Calculated properties

According to r2SCAN+rVV10 on rev-vdW-DF2 geometries, an ordered monolayer of the silanetriol C4H12O3Si (O-H* + R-Si(OH)3 → O-Si(OH)2R* + H2O, R = butyl) on α-cristobalite SiO2(101) surface with 4.9 single silanol groups per nm² (4.9 molecules per nm², 2 per cell) (remark: this kind of calculation missed its lab check; such changes were mostly too negative; the silanes aren't cross-linked) has a change in work function on coating (the step in the vacuum level, with no band bending) of -0.13 eV.
According to optB88-vdW on rev-vdW-DF2 geometries, an ordered monolayer of the alkene C13H27N (Si-H* + R-CH=CH2 → Si-CH2CH2R*, R = 11-aminoundecyl) on H–Si(100)-2×1 (two H per dimer, one on each Si) (3.38 molecules per nm², 2 per cell) (remark: this kind of calculation missed its lab check; such changes were mostly too negative) has a change in work function on coating (the step in the vacuum level, with no band bending) of -1.38 eV.
According to BEEF-vdW on rev-vdW-DF2 geometries, an ordered monolayer of the phosphonic acid C10H6F17O3P (R-PO(OH)2 → RPO3* + H2, R = 1H,1H,2H,2H-perfluorodecyl) on bare TiN(100) (3.2 molecules per nm², 2 per cell) (remark: this kind of calculation missed its lab check; such changes were mostly too negative) has a change in work function on coating of 2.93 eV.
At the r2SCAN+rVV10 on rev-vdW-DF2 geometries level, an ordered monolayer of the thiol C11H22S (R-SH → RS* + H*, R = undec-10-enyl, H* on a surface anion) on bare monoclinic WO3(001) (3.69 molecules per nm², 2 per cell) (remark: this kind of calculation missed its lab check; such changes were mostly too negative; protons moved, so the layer isn't quite the equation's product) shows a change in work function on coating (the step in the vacuum level, with no band bending) of -1.72 eV.
At the optB88-vdW on rev-vdW-DF2 geometries level, an ordered monolayer of the phosphonic acid C12H27O3P (R-PO(OH)2 → RPO3H* + H*, R = dodecyl, H* on a surface anion) on bare wurtzite ZnO(10-10) (3.98 molecules per nm², 2 per cell) (remark: this kind of calculation missed its lab check; such changes were mostly too negative; a proton has passed between the heads, so the equation gives their average form) shows a change in work function on coating (the step in the vacuum level, with no band bending) of -0.10 eV.
At the rev-vdW-DF2 level, an ordered monolayer of the alkene C12H7F17 (Ge-H* + R-CH=CH2 → Ge-CH2CH2R*, R = 1H,1H,2H,2H-perfluorodecyl) on H–Ge(100)-2×1 (two H per dimer, one on each Ge) (3.13 molecules per nm², 2 per cell) (remark: this kind of calculation missed its lab check; such changes were mostly too negative) shows a change in work function on coating (the step in the vacuum level, with no band bending) of 0.50 eV.
At the optB88-vdW on rev-vdW-DF2 geometries level, an ordered monolayer of the phosphonic acid C8H19O3P (R-PO(OH)2 → RPO3H* + ½ H2, R = octyl) on bare Cu(111) surface (5.21 molecules per nm², 2 per cell) (remark: this kind of calculation missed its lab check; such changes were mostly too negative; noisy by about 0.05 eV) shows a change in work function on coating of -1.23 eV.
According to BEEF-vdW on rev-vdW-DF2 geometries, an ordered monolayer of the aminosilane C16H37NSi (O-H* + R-SiMe2(NMe2) → O-SiMe2R* + HNMe2, R = dodecyl) on (0001) surface of β-Si3N4 with OH and NH coverages of 6.0 and 6.0 nm⁻² (2 molecules per nm², 1 per cell) (remark: this kind of calculation missed its lab check; such changes were mostly too negative) has a change in work function on coating (the step in the vacuum level, with no band bending) of -1.12 eV.
According to optB88-vdW on rev-vdW-DF2 geometries, an ordered monolayer of the amine C4H11N (R-NH2 → RNH2*, R = butyl) on bare monoclinic HfO2(001) (3.79 molecules per nm², 1 per cell) (remark: this kind of calculation missed its lab check; such changes were mostly too negative) has a change in work function on coating (the step in the vacuum level, with no band bending) of -2.52 eV.
At the BEEF-vdW on rev-vdW-DF2 geometries level, an ordered monolayer of the carboxylic acid C7H6O2 (R-COOH → RCOO* + ½ H2, R = phenyl) on bare Mo(110) (4.09 molecules per nm², 2 per cell) (remark: this kind of calculation missed its lab check; such changes were mostly too negative; a carboxylate has bent over, and binds through its carbon too) shows a change in work function on coating of -0.75 eV.
At the r2SCAN+rVV10 on rev-vdW-DF2 geometries level, an ordered monolayer of the silanetriol C8H20O3Si (O-H* + R-Si(OH)3 → O-Si(OH)2R* + H2O, R = octyl) on 4H-SiC(0001), with one OH on each top Si atom (3.49 molecules per nm², 2 per cell) (remark: this kind of calculation missed its lab check; on the hexagonally stacked one of this polytype's two terraces; such changes were mostly too negative; the silanes aren't cross-linked) shows a change in work function on coating (the step in the vacuum level, with no band bending) of 0.50 eV.
According to r2SCAN+rVV10 on rev-vdW-DF2 geometries, an ordered monolayer of the thiol C8H18S (R-SH → RS* + H*, R = octyl, H* on a surface anion) on bare anatase TiO2(101) (3.45 molecules per nm², 2 per cell) (remark: this kind of calculation missed its lab check; such changes were mostly too negative; protons moved, so the layer isn't quite the equation's product) has a change in work function on coating (the step in the vacuum level, with no band bending) of -1.57 eV.